{"formula": "a-Si3N4 with 4.3 NH2/nm² and 4.3 NH/nm²", "case": "etch step (*N)2(*NH)Si(NH2) + HF(g) + HF(g) → (*N)2(*NH)SiF + HF(g) + NH3(g) (HF replacing NH2, with a second HF as the proton's relay), at the silicon atom originally bound to nitrogen at 1.71, 1.71, 1.81 and 1.85 Å, with the 1.71 Å bond being cleaved, 1.16 nm² slab model", "xc": "HSE06-D3(BJ)//r2SCAN+rVV10", "remark": "its edge-sharing tetrahedra may be unusually reactive; one patch of a glass that a learned potential made; one site of one small amorphous model; the surface is metastable, as it has a lower form", "theoretical post-step slab gap (thin slab, incl. surface states, free of gaseous products) [eV]": 4.54, "vacuum-aligned highest occupied level of the product slab, free of gaseous products [eV]": -5.39, "lowest unoccupied energy level of the slab relative to vacuum after the reaction step and removal of any gaseous product [eV]": -0.85}